Calculated properties

Formula  Space group  measured  Functional  Result
orthorhombic RhTaSi  Pnma  -  PBE  density 11.71 g/cm³; cohesive energy 6.98 eV/atom; states at Fermi level 0.20 per eV per atom
tetragonal CoMn3Ba2As4  P4_2/mcm  -  r2SCAN  density 5.82 g/cm³; energy above competing phases 51 meV/atom; cohesive energy 3.85 eV/atom
triclinic BaPbSiO6Se  P1  -  r2SCAN  density 5.49 g/cm³; energy above competing phases 26 meV/atom
triclinic Fe3Li5F12  P1  -  r2SCAN+U  density 3.45 g/cm³; energy above competing phases 19 meV/atom
monoclinic NaSiAsO5  C2/c  -  r2SCAN  density 4.18 g/cm³; energy above competing phases 53 meV/atom; cohesive energy 4.95 eV/atom
hexagonal Be2Ru  P-62m  -  r2SCAN  density 6.94 g/cm³; cohesive energy 5.06 eV/atom; states at Fermi level 0.099 per eV per atom
orthorhombic Rh4Y4Si7  Pmma  -  r2SCAN  density 5.92 g/cm³; energy above competing phases 40 meV/atom; cohesive energy 5.76 eV/atom; states at Fermi level 0.34 per eV per atom
cubic PtNiCo6  Fm-3m  -  r2SCAN  density 10.94 g/cm³; energy above competing phases 49 meV/atom; cohesive energy 4.86 eV/atom; states at Fermi level 0.69 per eV per atom
monoclinic Tl2TeSe4  C2/m  -  r2SCAN+rVV10  density 6.94 g/cm³; energy above competing phases 5 meV/atom; cohesive energy 2.80 eV/atom
monoclinic Ru3Mn2Bi2O13  Cm  -  r2SCAN  density 6.72 g/cm³; energy above competing phases 115 meV/atom; cohesive energy 4.69 eV/atom
tetragonal PdLaGe3  I4mm  -  PBE  density 7.43 g/cm³; energy above competing phases -13 meV/atom; cohesive energy 4.52 eV/atom; states at Fermi level 0.25 per eV per atom
elpasolite LuNaCs2Br6  -  LuNaCs2Br6 (Fm-3m): density 4.3 g/cm³ (Ce-doped)  r2SCAN  density 4.40 g/cm³; energy above competing phases -14 meV/atom; cohesive energy 3.56 eV/atom